Computed values

crystal; theory; result
P for Si in plane 1 (site 1, with 1 Ti, 2 Ge and 2 Si as neighbours) at a contact of amorphous Ti0.50(Si,Ge)0.50 on Si0.5Ge0.5, sample 9; r2SCAN (our DFT code, on VASP's structure); "energy of segregation from the bulk -0.632 eV; change in electron barrier height (ΔΦ_B,n) -0.00635 eV"
Ga_Si at the a-Ti0.50(Si,Ge)0.50/Si0.5Ge0.5 contact (sample 4, plane 3, site 1, neighbours: 3 Ge, 1 Si); r2SCAN (VASP, relaxed); "energy of segregation from the bulk -0.569 eV; change in electron barrier height (ΔΦ_B,n) 0.315 eV; added volume ΔV from the dopant -1.43 Å3"
Si/amorphous Ti0.33Si0.67 interface (sample 1) with S in place of Si at site 1 of layer 1 (neighboring atoms: 2 Ti and 3 Si); PET-MAD (a learned potential, unrelaxed); energy of segregation from the bulk -0.892 eV
As substituting for Si in the amorphous Ti0.50(Si,Ge)0.50 contact film on Si0.5Ge0.5 (site 6 with 2 Ti, 2 Ge and 1 Si neighbors, wide sample 6); HSE06 + spin-orbit coupling; "energy of segregation from the bulk -1.36 eV; change in electron barrier height (ΔΦ_B,n) -0.0272 eV"
B_Si in the film at the a-Ti0.33(Si,Ge)0.67/Si0.5Ge0.5 interface (sample 3, site 1, coordination: 2 Ge, 2 Si); PET-MAD (a learned potential, unrelaxed); energy of segregation from the bulk 0.102 eV
Si/amorphous Ti0.50Si0.50 interface (sample 9) with In in place of Si at site 2 of layer 1 (neighboring atoms: 5 Ti and 2 Si); r2SCAN (VASP, relaxed); "energy of segregation from the bulk -0.795 eV; change in electron barrier height (ΔΦ_B,n) 0.151 eV; added volume ΔV from the dopant 3.66 Å3"